Simulation summary

| compound | space group | system | method | ionization potential [eV] | lab value |
|---|---|---|---|---|---|
| ordered CdS0.5Se0.5 (11-20) | R3m | 8.6 Å film | WC | 5.9 | - |
| zinc-blende HgTe (110) | - | 11.8 Å film | optB88-vdW | 5.1 | HgTe (F-43m): ionisation energy 5.5 eV (photoelectric threshold) |